With r2SCAN meta-GGA, we obtain for CrNiRh in #65 (no spin) a density of 9.90 g/cm³, a crystal binding energy relative to isolated atoms of 4.41 eV/atom and an electronic density of states at the Fermi level N(EF) of 1.052 per eV per atom. Calculations on LiBe5 in #216 with r2SCAN meta-GGA yield a density of 1.61 g/cm³, a crystal binding energy relative to isolated atoms of 3.37 eV/atom and an electronic density of states at the Fermi level N(EF) of 0.259 per eV per atom. With r²SCAN+U, we obtain for CoPdF6 in #148 a density of 4.80 g/cm³ and an energy relative to competing phases of -23 meV/atom. With r2SCAN meta-GGA, we obtain for Li2PtS3 in C2/m a density of 5.11 g/cm³, an energy relative to competing phases of 47 meV/atom and a crystal binding energy relative to isolated atoms of 3.88 eV/atom. With r2SCAN meta-GGA, we obtain for AgAs2P2Br in #2 a density of 4.45 g/cm³, an energy relative to competing phases of 19 meV/atom and a crystal binding energy relative to isolated atoms of 2.92 eV/atom. With DFT (PBE), we obtain for BaAg2 in #227 a density of 7.27 g/cm³, a crystal binding energy relative to isolated atoms of 2.49 eV/atom and an electronic density of states at the Fermi level N(EF) of 0.33 per eV per atom. Calculations on Rb2LiAuI6 in I4/mmm with r²SCAN+rVV10 yield a density of 4.77 g/cm³, an energy relative to competing phases of 77 meV/atom and a crystal binding energy relative to isolated atoms of 2.51 eV/atom. Calculations on Ra2BaMoO6 in #12 with r2SCAN meta-GGA yield a density of 7.43 g/cm³ and a crystal binding energy relative to isolated atoms of 5.49 eV/atom. With r²SCAN+rVV10, we obtain for half-Heusler ScNiSb in #216 a density of 6.74 g/cm³, an energy relative to competing phases of -239 meV/atom and a crystal binding energy relative to isolated atoms of 4.97 eV/atom. With r²SCAN+rVV10, we obtain for BeAl2S4 in #82 a density of 2.40 g/cm³, an energy relative to competing phases of 8 meV/atom and a crystal binding energy relative to isolated atoms of 4.63 eV/atom. Calculations on EuMn2P2 in #164 with r2SCAN meta-GGA yield a density of 5.41 g/cm³, an energy relative to competing phases of -155 meV/atom, a crystal binding energy relative to isolated atoms of 4.10 eV/atom and an electronic density of states at the Fermi level N(EF) of 0.43 per eV per atom. With r²SCAN+rVV10, we obtain for RbV2HS2 in #123 a density of 3.93 g/cm³, an energy relative to competing phases of -70 meV/atom and a crystal binding energy relative to isolated atoms of 4.32 eV/atom. Calculations on ZrOs2B in Pm-3m with r2SCAN meta-GGA yield a density of 14.38 g/cm³, an energy relative to competing phases of 712 meV/atom, a crystal binding energy relative to isolated atoms of 6.88 eV/atom and an electronic density of states at the Fermi level N(EF) of 0.56 per eV per atom. With r2SCAN meta-GGA, we obtain for YScH4 in P4/mmm a density of 3.69 g/cm³, an energy relative to competing phases of 19 meV/atom, a crystal binding energy relative to isolated atoms of 3.67 eV/atom and an electronic density of states at the Fermi level N(EF) of 0.22 per eV per atom. With r2SCAN meta-GGA, we obtain for Sr2BN2Br in R-3m a density of 3.74 g/cm³, an energy relative to competing phases of -49 meV/atom and a crystal binding energy relative to isolated atoms of 5.06 eV/atom. Experiment gives Sr2BN2Br (trigonal) a density of 3.77 g/cm³ (X-ray density). Calculations on RhSnS in P21/c with r2SCAN meta-GGA yield a density of 7.47 g/cm³ and a crystal binding energy relative to isolated atoms of 4.45 eV/atom. Calculations on Pb2GeTe3 in #156 with r²SCAN+rVV10 yield a density of 7.66 g/cm³, an energy relative to competing phases of 36 meV/atom and a crystal binding energy relative to isolated atoms of 3.28 eV/atom. With r²SCAN+rVV10, we obtain for MgAgAs-type ErPtSb a density of 11.67 g/cm³ and an energy relative to competing phases of -193 meV/atom. With r2SCAN meta-GGA, we obtain for Fe2IrTcO8 in #35 a density of 7.03 g/cm³, a crystal binding energy relative to isolated atoms of 5.19 eV/atom and an electronic density of states at the Fermi level N(EF) of 0.166 per eV per atom. Calculations on TiTcSi in #189 with r2SCAN meta-GGA yield a density of 6.79 g/cm³, an energy relative to competing phases of 393 meV/atom, a crystal binding energy relative to isolated atoms of 5.71 eV/atom and an electronic density of states at the Fermi level N(EF) of 0.83 per eV per atom. Calculations on TiMnFe2Co4 in #139 with r2SCAN meta-GGA yield a density of 7.80 g/cm³, an energy relative to competing phases of 17 meV/atom, a crystal binding energy relative to isolated atoms of 4.80 eV/atom and an electronic density of states at the Fermi level N(EF) of 0.23 per eV per atom. Calculations on ScFe3N in #123 with r2SCAN meta-GGA yield a density of 6.15 g/cm³, an energy relative to competing phases of 236 meV/atom, a crystal binding energy relative to isolated atoms of 5.20 eV/atom and an electronic density of states at the Fermi level N(EF) of 0.50 per eV per atom. Calculations on Mn2WO6 in #163 with r²SCAN+rVV10 yield a density of 6.80 g/cm³, an energy relative to competing phases of 45 meV/atom and a crystal binding energy relative to isolated atoms of 5.81 eV/atom. Calculations on KYbCl3 in Pnma with DFT (PBE) yield a density of 3.55 g/cm³, an energy relative to competing phases of -25 meV/atom and a crystal binding energy relative to isolated atoms of 3.57 eV/atom.